DFT results

2H-gallium(II) sulfide, +2.25% uniaxial strain along [0001], other dimensions held / r²SCAN+D3(BJ) / ⟨dNN⟩: 2.328 Å / distance from gallium to the closest atom in its first coordination shell: 2.328 Å / longest Ga bond length in the first coordination shell: 2.440 Å
WRu2Ni [P4/mmm], on the lattice of NbRu2Ni / r²SCAN / ⟨dNN⟩: 2.672 Å / mean bond length between the W site and its 12 nearest neighbours: 2.686 Å
θ-manganese mononitride, +3% uniaxial strain along [110], other dimensions held / r²SCAN / ⟨dNN⟩: 2.073 Å / distance from nitrogen to the closest atom in its first coordination shell: 2.073 Å / longest N bond length in the first coordination shell: 2.168 Å
InAl3N3P [Amm2], on the lattice of GaAl3N3P / GGA-PBEsol / ⟨dNN⟩: 1.983 Å / mean bond length between the In site and its 4 nearest neighbours: 2.201 Å
La2SbSe [R-3m], on the lattice of La2AsSe / r²SCAN / ⟨dNN⟩: 3.055 Å / mean bond length between the Sb site and its 6 nearest neighbours: 3.126 Å
ZrGe2 [Fddd], on the lattice of TaGe2 / r²SCAN / ⟨dNN⟩: 2.621 Å / mean bond length between the Zr site and its 14 nearest neighbours: 2.967 Å
aluminum monoselenide [R-3m], on the lattice of AlTe / r²SCAN+D3(BJ) / ⟨dNN⟩: 2.552 Å / mean bond length between the Se site and its 3 nearest neighbours: 2.554 Å
La2Br4ICl [Amm2], +3.6% shear strain between [010] and [100] / r²SCAN / ⟨dNN⟩: 3.012 Å / distance from chlorine to the closest atom in its first coordination shell: 2.822 Å / longest Cl bond length in the first coordination shell: 2.822 Å
beta-zirconium monosilicide, +3% biaxial strain in the (010) plane, other dimensions held / r²SCAN / ⟨dNN⟩: 2.627 Å / distance from silicon to the closest atom in its first coordination shell: 2.487 Å / longest Si bond length in the first coordination shell: 2.939 Å
HfTi2S5Se [P3m1], on the lattice of HfZr2S5Se / r²SCAN+D3(BJ) / ⟨dNN⟩: 2.516 Å / mean bond length between the Ti site and its 6 nearest neighbours: 2.510 Å
Ba2Pd2SiGe5 [Amm2], +3.6% shear strain between [010] and [100] / GGA-PBEsol / ⟨dNN⟩: 2.669 Å / distance from palladium to the closest atom in its first coordination shell: 2.463 Å / longest Pd bond length in the first coordination shell: 2.564 Å
SrCaLa4In2N2 [I4/mmm], +3.6% uniaxial strain along [110], other dimensions held / r²SCAN / ⟨dNN⟩: 2.776 Å / distance from calcium to the closest atom in its first coordination shell: 2.481 Å / longest Ca bond length in the first coordination shell: 2.481 Å
zinc-blende GaN [F-43m], +1.2% shear strain between [110] and [001] / r²SCAN / ⟨dNN⟩: 1.947 Å / distance from gallium to the closest atom in its first coordination shell: 1.947 Å / longest Ga bond length in the first coordination shell: 1.956 Å
YAlGa [P-6m2], on the lattice of YAlSi / r²SCAN / ⟨dNN⟩: 2.647 Å / mean bond length between the Ga site and its 3 nearest neighbours: 2.405 Å
Al2BP3 [I-4m2], +4.5% shear strain between [110] and [001] / r²SCAN / ⟨dNN⟩: 2.191 Å / distance from boron to the closest atom in its first coordination shell: 2.080 Å / longest B bond length in the first coordination shell: 2.126 Å
Ga3Al2As3P2 [Cm], +0.75% shear strain between [001] and [010] / HSE / ⟨dNN⟩: 2.396 Å / distance from gallium to the closest atom in its first coordination shell: 2.370 Å / longest Ga bond length in the first coordination shell: 2.461 Å
ordered Sn0.5Si0.5O2 [Cmmm], +2% uniaxial strain along [001], other dimensions held / r²SCAN / ⟨dNN⟩: 1.847 Å / distance from oxygen to the closest atom in its first coordination shell: 1.756 Å / longest O bond length in the first coordination shell: 2.282 Å
In2PBi [R3m], on the lattice of In2PSb / r²SCAN / ⟨dNN⟩: 2.644 Å / mean bond length between the Bi site and its 4 nearest neighbours: 2.811 Å
Au2SbTe [P-6m2], on the lattice of Cu2SbTe / r²SCAN / ⟨dNN⟩: 2.681 Å / mean bond length between the Au site and its 8 nearest neighbours: 2.722 Å
FrRb2Ag3As2 [R-3m], on the lattice of FrRb2Ag3Sb2 / HSE / ⟨dNN⟩: 3.087 Å / mean bond length between the As site and its 3 nearest neighbours: 2.573 Å
ZnAl4P4S [R3m], on the lattice of ZnGa4P4S / HSE / ⟨dNN⟩: 2.338 Å / mean bond length between the Al site and its 4 nearest neighbours: 2.360 Å
In2ScAlAs4 [R3m], on the lattice of In2GaAlAs4 / r²SCAN / ⟨dNN⟩: 2.523 Å / mean bond length between the Sc site and its 4 nearest neighbours: 2.573 Å
Sc2HfTe4 [Cmmm], +2% biaxial strain in the (001) plane, other dimensions held / r²SCAN / ⟨dNN⟩: 2.938 Å / distance from tellurium to the closest atom in its first coordination shell: 2.926 Å / longest Te bond length in the first coordination shell: 2.970 Å
SrGa2Bi [P4/mmm], on the lattice of SrSn2Bi / r²SCAN / ⟨dNN⟩: 3.422 Å / mean bond length between the Ga site and its 12 nearest neighbours: 3.486 Å